Simulation summary

Task: estimate the GGA-PBEsol result for the band of the antisymmetric C-H stretch of CH3 bonded to O (6 modes per cell) at the reacting site before the step O-Hf(OMe)3* → O-HfH(OMe)2* + H2C=O (earlier: Hf(OMe)4 monomer binds at O-H and loses OMe as MeOH) on hydroxylated α-cristobalite SiO2(101) (single silanols, 4.9 OH/nm²) (1.6 nm² cell) (remark: not checked against measurements; rough, from few k-points).
Answer: infrared band strength per cell, summed over the two in-plane axes 97 km/mol

Q: What does GGA-PBEsol give for the band of the rock of CH3 bonded to N (mixed with the antisymmetric deformation of CH3 bonded to N; the highest in wavenumber of 3 such; one mode per cell) at the reacting site after the step N-H* + Mo(NtBu)2(NMe2)2 → N-Mo(NtBu)2(NMe2)* + HNMe2 on β-Si3N4(0001) with 6.0 NH2/nm² and 6.0 NH/nm² (1.5 nm² cell) (remark: not checked against measurements; the product may have lower forms; rough, from few k-points)?
A: The infrared band strength per cell, summed over the two in-plane axes is 60 km/mol.